At the HSE06 ΔSCF on r²SCAN+rVV10 geometries level, a surface Ge atom (bonded to H, Si and Ge, and to O of the adsorbate; level with the adsorbate-free surface's top heavy atom) beside reacted O3 (split into O (on Si) and O2 (on Ge and Si)) on H:Si$_{0.5}$Ge$_{0.5}$(100)-(2×1) with both atoms of every dimer singly H-terminated (coverage 0.82 × 10¹⁴ cm⁻²) (remark: one random arrangement of the alloy; a 3p hole stands in for the 3d one; other products may be lower) shows a core-level Ge 3d5/2 binding energy (from the vacuum level of the adsorbate-free surface, calibrated to one measured line) of 34.55 eV and a core-level Ge 3d5/2 binding-energy shift (relative to the substrate's own line) of 0.87 eV.

At the r²SCAN ΔSCF on r²SCAN+rVV10 geometries level, a surface Ge atom (bonded to 3 Ge, and to Cl of the adsorbate; 0.5 Å below the adsorbate-free surface's top heavy atom) beside reacted BCl3 (split into BCl2 (on Ge) and Cl (on Ge)) on clean Ge(100)-p(2×2) with buckled dimers (coverage 0.78 × 10¹⁴ cm⁻²) (remark: its lab check passed, but had no case like this; a 3p hole stands in for the 3d one; other products may be lower) shows a core-level Ge 3d5/2 binding energy (from the vacuum level of the adsorbate-free surface, calibrated to one measured line) of 34.25 eV, a core-level Ge 3d5/2 binding-energy shift (relative to the substrate's own line) of 0.45 eV, an initial-state part of the Ge 3d5/2 shift (relative to the substrate's own line) of 0.26 eV and a final-state (screening) part of the Ge 3d5/2 shift (relative to the substrate's own line) of 0.19 eV.